Compound & Space group & Case & Theory & WF [eV] \\
\hline
Ni2 Si3 Zr3 (20-21) surface & #189 & nonmagnetic calculation & DFT-r2SCAN & 3.87 \\
N4 Ti5 (3 1 0) surface & #87 & - & DFT-r2SCAN & 2.98 \\
FeIrAl2 & I4/mmm & (112) surface & DFT-r2SCAN & 4.78 \\
C2 Hf1 W1 (1 0 0) surface & #141 & - & DFT-r2SCAN & 3.45 \\